DFT results

Compound, System, Functional, Remark, Result
"SiH(NMe2)3 adsorbed on 4H-SiC(0001), with one H on each top Si atom", molecularly adsorbed at 1.02 per nm², rev-vdW-DF2//r2SCAN+rVV10, not checked against measurements, E_ads (negative for stable adsorption) -0.46 eV
"ZnEt2 adsorbed on GaAs(100)-(2×2), ending in As dimers with one H each", molecularly adsorbed at 0.78 per nm², HSE06-D3//r2SCAN+rVV10, not checked against measurements, E_ads (negative for stable adsorption) -0.88 eV
CH4 adsorbed on Co(0001) bearing a monolayer H overlayer in fcc hollows, molecularly adsorbed at 1.19 per nm², r2SCAN+rVV10, not checked against measurements, E_ads (negative for stable adsorption) -0.14 eV
H2O on the COD-covered Ru(0001) surface (1.3 COD nm⁻²), "1.59 nm² cell, cod: 1,5-cyclooctadiene", r2SCAN+rVV10//rev-vdW-DF2, the same calculation in rev-vdW-DF2 missed its lab check on clean surfaces, adsorption energy (negative values indicate binding) -0.63 eV
Mo((CH3)3CN)2(N(CH3)2)2 adsorbed on Si-terminated Mo3Si(110), -, RPBE//rev-vdW-DF2, the same calculation in rev-vdW-DF2 missed its lab check, adsorption energy (negative values indicate binding) 0.46 eV
H2 adsorbed on Mo(110) precovered with 1.7 PhMe per nm², A = 1.75 nm², optB88-vdW//rev-vdW-DF2, the same calculation in rev-vdW-DF2 missed its lab check on clean surfaces; the search may have missed a lower arrangement of the layer, adsorption energy (negative values indicate binding) -0.30 eV
cyclo[CH2CH2CH2CH2CH2CH2] adsorbed on Si/Ti-terminated C54-TiSi2(131) (axes a < b < c), -, optB88-vdW//rev-vdW-DF2, the same calculation in rev-vdW-DF2 missed its lab check, adsorption energy (negative values indicate binding) -0.90 eV; formation energy w.r.t. CH4(g) + H2(g) 2.93 eV
"aniline adsorbed on Si(111), with one F on each top Si atom", molecularly adsorbed at 0.87 per nm², RPBE-D3//r2SCAN+rVV10, "not checked against measurements; the gap nearly closes, so it's sensitive to the cell and method; an idealized termination", E_ads (negative for stable adsorption) -0.29 eV
"SiMe3(NMe2) adsorbed on Ge(100)-(2×1), with one SH and one H on each dimer, and every SH on the same side of the row", molecularly adsorbed at 0.78 per nm², rev-vdW-DF2//r2SCAN+rVV10, "not checked against measurements; at best metastable, as a reacted form is lower in r2SCAN+rVV10", E_ads (negative for stable adsorption) -0.53 eV
Al(N(CH3)2)3 adsorbed on Al/Sc-terminated Al3Sc(111) precovered with 3.4 N(CH3)2 per nm², A = 2.03 nm², rev-vdW-DF2, this method missed its lab check on clean surfaces, adsorption energy (negative values indicate binding) -0.58 eV
O3 adsorbed on the amorphous Ta2O5 surface carrying 4.7 OH per square nanometre, molecularly adsorbed at 0.79 per nm², rev-vdW-DF2//r2SCAN+rVV10, "not checked against measurements; the gap nearly closes, so it's sensitive to the cell and method; one small patch, and a learned potential made the glass; the surface is metastable, as it has a lower form", E_ads (negative for stable adsorption) -0.40 eV
SiH3OCH3 adsorbed on Si-terminated ZrSi2(021) (axes c < a < b), -, r2SCAN+rVV10//rev-vdW-DF2, the same calculation in rev-vdW-DF2 missed its lab check, "adsorption energy (negative values indicate binding) -1.05 eV; formation energy referenced to gas-phase CH4, H2O, SiH4 and H2 -0.49 eV"
SiH3N(CH3)2 adsorbed on Si-terminated IrSi(011) (axes b < a < c) precovered with 3.8 N(CH3)2 per nm², A = 1.57 nm², RPBE//rev-vdW-DF2, "the same calculation in rev-vdW-DF2 missed its lab check on clean surfaces; the layer rearranges into a higher form than its reference, and a lower one may exist; it may split as it lands", adsorption energy (negative values indicate binding) 1.67 eV
CuCl adsorbed on the Cu-precovered Al-terminated θ-CuAl2(001) surface (5.5 Cu atoms/nm²), A = 1.46 nm², r2SCAN+rVV10//rev-vdW-DF2, the same calculation in rev-vdW-DF2 missed its lab check on clean surfaces; an adsorbed state may be short-lived; the layer has a lower arrangement that the search missed, adsorption energy (negative values indicate binding) -4.11 eV
SiH(NMe2)3 adsorbed on bare β-Si3N4(0001), "coverage 0.67 per nm², intact", ωB97M-V//r2SCAN+rVV10, "not checked against measurements; the surface is metastable, as it has a lower form; at best metastable, as a reacted form is lower in r2SCAN+rVV10", E_ads (negative for stable adsorption) -3.56 eV
chlorotrimethylsilane on the bare GaP(110) surface, molecularly adsorbed at 0.80 per nm², r2SCAN+rVV10, this method missed its lab check, E_ads (negative for stable adsorption) -0.66 eV
Si3H8 adsorbed on Si-terminated CoSi2(111) precovered with 3.4 acac per nm², "1.49 nm² cell, acac: acetylacetonate", optB88-vdW//rev-vdW-DF2, the same calculation in rev-vdW-DF2 missed its lab check on clean surfaces; the layer has a lower arrangement that the search missed, adsorption energy (negative values indicate binding) -0.51 eV
"GaN(0001) with NH2 on three of every four top Ga atoms and NH3 on the fourth, with adsorbed BF3", molecularly adsorbed at 0.95 per nm², rev-vdW-DF2//r2SCAN+rVV10, not checked against measurements; the slab has an unscreened polarization field, E_ads (negative for stable adsorption) -1.01 eV
N2H4(ad) on an Ir(211) slab preloaded with 1.6 C5H4Et groups per nm², A = 1.82 nm², r2SCAN+rVV10//rev-vdW-DF2, the same calculation in rev-vdW-DF2 missed its lab check on clean surfaces, adsorption energy (negative values indicate binding) -1.88 eV
AlI on Al/Ir-terminated IrAl(110) in the presence of preadsorbed chlorine (7.8 × 10¹⁴ atoms/cm²), A = 1.02 nm², rev-vdW-DF2, "this method missed its lab check on clean surfaces; the layer rearranges into a higher form than its reference, and a lower one may exist", adsorption energy (negative values indicate binding) -3.15 eV; adsorption energy relative to that on the clean surface (positive = destabilized) 0.24 eV
WF6 adsorbed on Si-terminated tetragonal WSi2(112) precovered with 14.5 F per nm², 1.24 nm² cell, r2SCAN+rVV10//rev-vdW-DF2, the same calculation in rev-vdW-DF2 missed its lab check on clean surfaces; the surface itself rearranges; the layer rearranges into a lower form than its reference; may include a further rebuilding of the surface, adsorption energy (negative values indicate binding) -0.48 eV
SiH3CH3* on Co/Si-terminated CoSi(100) precovered with 3.4 CO/nm², A = 1.17 nm², rev-vdW-DF2, this method missed its lab check on clean surfaces, adsorption energy (negative values indicate binding) -1.41 eV
CO on Si/Ti-terminated Ti5Si3(0001), -, rev-vdW-DF2, this method missed its lab check; the program warned about an electronic state, adsorption energy (negative values indicate binding) -2.62 eV; E_f [CH4(g)/H2O(g)/H2(g) reference] 0.13 eV
Si2H6 adsorbed on Si-terminated tetragonal MoSi2(112) precovered with 3.6 (Cp) per nm², A = 1.65 nm², r2SCAN+rVV10//rev-vdW-DF2, the same calculation in rev-vdW-DF2 missed its lab check on clean surfaces; the search may have missed a lower arrangement of the layer, adsorption energy (negative values indicate binding) -0.33 eV
"Ta(NtBu)(NEt2)3 adsorbed on hydroxylated wurtzite ZnO(0001), with 5.6 bridging OH per nm²", molecularly adsorbed at 0.69 per nm², ωB97M-V//r2SCAN+rVV10, "not checked against measurements; partly dissociated, with a bond stretched by over 18%; the slab has an unscreened polarization field; a bond of the surface opens", E_ads (negative for stable adsorption) -2.44 eV
MoO2Cl2 adsorbed on bare TaC(100), "coverage 0.78 per nm², intact", r2SCAN+rVV10, this method missed its lab check, E_ads (negative for stable adsorption) -5.52 eV
SiH2(NHtBu)2 adsorbed on bare rutile TiO2(110), molecularly adsorbed at 0.65 per nm², rev-vdW-DF2//r2SCAN+rVV10, "not checked against measurements; depends on the slab's thickness; at best metastable, as a reacted form is lower in r2SCAN+rVV10", E_ads (negative for stable adsorption) -1.64 eV
CHF3 adsorbate on a clean MgO(100) substrate, molecularly adsorbed at 0.71 per nm², RPBE-D3//r2SCAN+rVV10, not checked against measurements, E_ads (negative for stable adsorption) -0.23 eV
Cl2 adsorbed on bare monoclinic HfO2(001), "coverage 0.95 per nm², intact", ωB97M-V//r2SCAN+rVV10, "not checked against measurements; partly dissociated, with a bond stretched by over 18%; the surface is metastable, as it has a lower form; at best metastable, as a reacted form is lower in r2SCAN+rVV10; a bond of the surface opens", E_ads (negative for stable adsorption) -0.55 eV
Al(dmap)Cl2 adsorbed on Al-terminated NiAl(100), dmap: 1-dimethylamino-2-propoxide, RPBE//rev-vdW-DF2, the same calculation in rev-vdW-DF2 missed its lab check, "adsorption energy (negative values indicate binding) -1.01 eV; formation energy referenced to solid Al and gaseous CH4, H2O, NH3, HCl and H2 1.09 eV"
atomic F adsorbed on Ru/Si-terminated CsCl-type RuSi(110) precovered with 14.4 Si per nm², A = 0.97 nm², r2SCAN+rVV10//rev-vdW-DF2, the same calculation in rev-vdW-DF2 missed its lab check on clean surfaces; the surface itself rearranges, adsorption energy (negative values indicate binding) -5.12 eV; adsorption energy relative to that on the clean surface (positive = destabilized) -0.61 eV
SiH4 on the Si-terminated (10-12) surface of NbSi2 precovered with 16.3 F/nm², A = 1.53 nm², RPBE//rev-vdW-DF2, the same calculation in rev-vdW-DF2 missed its lab check on clean surfaces; the surface itself rearranges; it may split as it lands; the layer has a lower arrangement that the search missed; may include a further rebuilding of the surface, adsorption energy (negative values indicate binding) 0.13 eV